Simulation summary

Crystal; Space group; Theory; Calculated Eg [eV]
Al5RhLa; P4/mmm; r2SCAN meta-GGA; 0.00